Simulation summary

Task: estimate the r²SCAN result for an amorphous oxide with a metal composition of In:Ga:Zn = 2:1:1 (defect-free) (remark: such values missed their lab check; a learned potential made the glass).
Answer: mean size of the quadrupole coupling C_Q of ⁶⁷Zn (highest of 8 quenched samples) 26.0 MHz, scatter (1σ) of the mean size of the quadrupole coupling C_Q of ⁶⁷Zn (over 8 quenched samples) 2.2 MHz, mean size of the quadrupole coupling C_Q of ⁷¹Ga (mean over 8 quenched samples) 16.1 MHz, mean size of the quadrupole coupling C_Q of ⁷¹Ga (lowest of 8 quenched samples) 13.9 MHz, mean size of the quadrupole coupling C_Q of ⁷¹Ga (highest of 8 quenched samples) 17.5 MHz and scatter (1σ) of the mean size of the quadrupole coupling C_Q of ⁷¹Ga (over 8 quenched samples) 1.2 MHz

Q: What does r²SCAN with semicore states give for the 24 Zn atoms in Ga-Zn-O in the amorphous phase (Ga:Zn at. ratio 2:1) (quenched structure 7, no defects) (remark: such values missed their lab check; a learned potential made the glass)?
A: The mean size of the quadrupole coupling C_Q of ⁶⁷Zn (over all) is 26.5 MHz, the mean size of the quadrupole coupling C_Q of ⁶⁷Zn (over the 21 bonded to 4 O) is 27.4 MHz and the mean size of the quadrupole coupling C_Q of ⁶⁷Zn (over the 3 bonded to 5 O) is 20.3 MHz.

Task: estimate the r²SCAN result for an amorphous oxide with a metal composition of In:Ga:Zn = 1:4:1 (defect-free) (remark: such values missed their lab check; a learned potential made the glass).
Answer: mean size of the quadrupole coupling C_Q of ⁶⁷Zn (highest of 8 quenched samples) 26.2 MHz, scatter (1σ) of the mean size of the quadrupole coupling C_Q of ⁶⁷Zn (over 8 quenched samples) 2.2 MHz, mean size of the quadrupole coupling C_Q of ⁷¹Ga (mean over 8 quenched samples) 16.2 MHz, mean size of the quadrupole coupling C_Q of ⁷¹Ga (lowest of 8 quenched samples) 15.8 MHz, mean size of the quadrupole coupling C_Q of ⁷¹Ga (highest of 8 quenched samples) 17.3 MHz and scatter (1σ) of the mean size of the quadrupole coupling C_Q of ⁷¹Ga (over 8 quenched samples) 0.5 MHz